Calculated properties

ZnPt7Si2 (I4/mmm), (100)-oriented surface, thickness t = 5.9 Å by PBEsol -> density of electronic states g(E) within roughly 0.2 eV on either side of the Fermi level 0.604 states/eV per atom
Sc2AgGa2 (C2/m), Ti substituting for Sc (next to 4 Ag and 6 Ga), 1 in 12 by r2SCAN -> density of electronic states g(E) within roughly 0.4 eV on either side of the Fermi level 0.605 states/eV per atom
MoW6Ta5 (Immm), v_W^0 center (next to 2 Mo and 6 Ta), supercell of 24 atoms by r2SCAN -> density of electronic states g(E) within roughly 0.4 eV on either side of the Fermi level 0.728 states/eV per atom
Mn2CoPd8 (C2/m) by PBEsol+DMFT -> largest long-lived d-shell local moment in the paramagnetic state 4.028 μB, maximum instantaneous local moment of a d shell 4.115 μB
WV2CrN4 (P-6m2), Va_N^0 center (next to 3 Cr and 3 V), 32-atom cell, μi = μi(pure element) by HSE06 (remark: doubtful: it includes the strain energy of another functional's geometry) -> energy of formation 1.13 eV
Au2InSn (Pmmn) by r²SCAN+SOC -> density of electronic states g(E) within roughly 0.2 eV on either side of the Fermi level 0.318 states/eV per atom
aluminum niobate (P2/c), (001)-oriented surface, thickness t = 9.7 Å by HSE06 -> calculated Eg 4.33 eV
Sn5Zn2MgO8 (Pmm2) by r²SCAN+rVV10 -> mh* (harmonic average over directions) 1.481 m0, formation energy referenced to the P4mm phases of Mg3Sn5O8 and Zn3Sn5O8 -0.036 meV per atom
NbMoO4 (I-4m2), neutral Mo-on-Nb antisite, 30-atom cell, from the pure elements by PET-MAD-S 1.6 (machine-learned potential) -> energy of formation 2.40 eV
Ga3Mg (Pm-3m) by r²SCAN-L (remark: doubtful) -> density of electronic states g(E) within roughly 0.4 eV on either side of the Fermi level 0.411 states/eV per atom
TiIr2Al8 (Immm) by HSE06 (remark: doubtful: the average over energy may be far from the value at the Fermi level itself, and can even change the other way) -> density of electronic states g(E) within roughly 0.4 eV on either side of the Fermi level 0.240 states/eV per atom
NbHf2C3 (P-3m1) by SevenNet-l3i5 (machine-learned potential) -> volume per atom 12.1 Å³/atom